DFT results

1. beta-silicon nitride, Oᵢ–C(N), charge +2, C1 symmetry, local vibrational mode: the 2nd highest of 2, in a phonon gap: PBEsol at r2SCAN's lattice (remark: its lab check passed, but had no case like this; may lie within the host's longitudinal optical band) mode frequency (harmonic) 749 cm-1
2. Si(111), with one Cl on each top Si atom, band of the Si-Cl stretch of Cl bonded to Si (mixed with the motion of the slab's own bonds; one mode per cell), 1.2 nm² cell: rev-vdW-DF2 harmonic normal-mode frequency 561 cm-1